First-principles data

model SiOCH: methylated a-SiO₂, 2.8 Si-CH₃ nm⁻², 1.4 OH nm⁻², reaction O-H* + Ru(EtCp)(NC4H4) → O-Ru(EtCp)* + pyrrole (Ru(EtCp)(NC4H4) = (ethylcyclopentadienyl)(pyrrolyl)ruthenium), 1.45 nm² cell, gas at 10 Pa
functional: transition-state theory on HSE06-D3(BJ)//r²SCAN+rVV10
remark: not checked against measurements; one patch of a glass that a learned potential made; the slab may have a lower form
Arrhenius activation energy for desorption of the gaseous product at 250 °C: 1.09 eV
log10 of the desorption rate constant of the gaseous product in s⁻¹ at 250 °C: 6.9